DFT results

formula, space group, functional, result
hexagonal Ta₃Bi₂S₆, P6₃/mcm, DFT-r2SCAN, E_form -1.02 eV per atom
(031) orthorhombic ZnPd₅Mn₂ surface, Pbam, DFT-r2SCAN, surface energy γ 1.64 J/m2
Cd3ZnSe4, P-43m, r²SCAN+rVV10, modulus of rigidity 17 GPa; Young modulus 47 GPa
CrB-type MnB, -, DFT-r2SCAN, modulus of rigidity 197 GPa; Young modulus 469 GPa